First-principles data

HSE06 gives orthorhombic PdV₄(100) surface in Fmmm, #69 (thickness t = 10.7 Å) a DOS near EF (about ±0.2 eV) of 0.756 states/eV per atom.
PET-OMAD-S (machine-learned potential) gives orthorhombic Mo₅NbTi in Fmm2, #42 a Voigt–Reuss–Hill shear modulus of 61.91 GPa, a Hill-averaged Young's modulus of 168.8 GPa, a polycrystalline Poisson's ratio ν (Hill average) of 0.363, an aggregate compressional wave velocity VP of 5.543 km/s, a transverse elastic wave velocity in the polycrystal of 2.569 km/s and a Debye temperature from elastic wave velocities of 344.1 K.